Simulation summary

Within DFT-r2SCAN, AuAgLa2 (P21/m, #11) is found to have an E_f of -0.58 eV atom⁻¹.
Within DFT-r2SCAN, Ga3FeSc8 (P63mc, #186) is found to have a Drude plasma frequency of 1.11 eV, an rms band velocity at the Fermi level of 1.15 ×10⁵ m/s, a ρλ of 50.5 ×10⁻¹⁶ Ω m², a minimum plasma energy ħω_p of 0.97 eV, a largest principal plasma frequency of 1.35 eV and a resistivity × MFP along the best axis of 35.8 ×10⁻¹⁶ Ω m².
Within r2SCAN+rVV10, C20H28N2O10 (P-1, #2) is found to have an electric field gradient V_zz at N of -6.32 ×10²¹ V/m², an asymmetry parameter of the electric field gradient at N of 0.30, a magnitude of e²qQ/h at the N site of 3.12 MHz and a highest-frequency N NQR line of 2.58 MHz.
Within r2SCAN+rVV10, La6Pt2Se3S (C2/m) is found to have a ratio of absorption cross-section to particle volume for a small sphere suspended in water at wavelengths of 400 to 700 nm of 13 μm²/μm³ and a ratio of absorption cross-section to particle volume for a small sphere suspended in water at wavelengths of 700 to 1350 nm of 16 μm²/μm³.
VRu4Si3 (P4/mmm) was studied in DFT-r2SCAN, where its largest spin magnetic moment in an atom-centered sphere equals 1.11 μ_B.
In2ZrF6 (P-3m1) was studied in DFT-HSE06, where its calculated VBM–CBM gap equals 1.67 eV.
Within DFT-r2SCAN, VTa9O25 (I-4, #82) is found to have a conduction-band density-of-states effective mass of 4.1 m_e, a N_C (300 K) of 2.1e+20 cm⁻³, a gap to the next-higher conduction band of 0.19 eV, a m_h* of 6.7 m_e, a DOS effective mass m*_DOS (holes) of 6.1 m_e and a VB effective density of states at room temperature of 3.7e+20 cm⁻³.
Within DFT-r2SCAN, Al3ZnPt4Ca2 (P-4m2, #115) is found to have a spectral width of the indefinite-permittivity range of 0.00 eV and an average interband ε₂ between 800 and 2500 nm of 50.